Calculated properties

Compound; Space group; Case; Theory; Remark; Result
InGaZnO4; No. 10; substitutional Si impurity at the Ga site adjacent to the Ga vacancy, cation-ordered cell, minimum-energy defect configuration for every charge state; hybrid DFT (HSE06); not checked against measurements; "formation enthalpy change ΔHf of the defect (q = -2, EF = E_VBM) at -1.5% hydrostatic volumetric strain 8 meV; formation enthalpy change ΔHf of the defect (q = -2, EF = E_VBM) at +1.5% hydrostatic volumetric strain -41 meV; formation energy at -2% (001) biaxial strain relative to the unstrained crystal, charge state -2, Fermi level at the valence band maximum 172 meV; formation energy at +2% (001) biaxial strain relative to the unstrained crystal, charge state -2, Fermi level at the valence band maximum -359 meV; formation energy relative to the unstrained crystal at -1% strain under [100] uniaxial stress, charge -2, Fermi energy at the valence band edge -12 meV; formation energy relative to the unstrained crystal at +1% strain under [100] uniaxial stress, charge -2, Fermi energy at the valence band edge 1 meV"
vanadium on Mo's site beside a vacancy of Te in free-standing monolayer 2H-MoTe2; -; -; hybrid DFT (HSE06); "a hybrid suits the metal reservoir poorly; not checked against measurements"; formation energy when neutral (from bcc V, bcc Mo and solid Te) 2.22 eV
a-InGaZnO (In:Ga:Zn = 1:2:1) with one O atom replaced by N; -; -; HSE06 (relaxed in HSE06); "a learned potential made the glass; not checked against measurements, and a related check on crystals missed"; standard deviation over sites of the effective correlation energy U 0.81 eV
a-InGaO (In:Ga = 1:1); -; O atom (bonded to 2 In and 1 Ga at 1.85 to 2.14 Å), pristine structure from quench run 3; DFT (r2SCAN); "such values missed their lab check; a learned potential made the glass"; "¹⁷O quadrupolar coupling constant C_Q 3.87 MHz; η (EFG) 0.67"
α-In2Se3 monolayer; -; in a form with sixfold metals and the middle anion moved towards a lower metal, on the polar form's lattice; r2SCAN+rVV10; not checked against measurements; E − E_polar 11.65 meV per 5-atom cell
reaction Al(iPr-amd)I* → Al(iPr-amd)* + I* on Al/Ni-terminated NiAl(110); -; iPr-amd: N,N'-diisopropylacetamidinate; harmonic transition-state theory on rev-vdW-DF2; "this method missed its lab check on barriers; a bond is so stretched that an adsorbate may be little more than its pieces"; "log10 of the forward rate constant in s⁻¹ at 200 °C 10.5; log10 of the forward rate constant in s⁻¹ at 300 °C 10.8; log10 of the forward rate constant in s⁻¹ at 400 °C 11.0"
Ir(100) with one Ir atom 3.8 Å below the surface replaced by W; -; -; r2SCAN+rVV10 on rescaled rev-vdW-DF2 geometries; "the same calculation in rev-vdW-DF2 missed its lab check on pure metals; the real surface reconstructs, unlike this one"; substitution energy of W for Ir relative to bulk W and bulk Ir -0.94 eV
bare CoSi2(111), ending in a Si-Co-Si trilayer; -; "Al atom (in C3H10AlN; bonded to H and N, and to Co and Si of the surface) of reacted AlH3(NMe3) (split into C3H11AlN (on Co and Si) and H (on Co)), coverage 0.91 per nm²"; RPBE ΔSCF on r2SCAN+rVV10 geometries; "its lab check passed, but had no case like this; its calibration, in a metal, may not carry over; other products may be lower"; BE(Al 2p3/2) relative to the Fermi edge with single-line experimental calibration 73.33 eV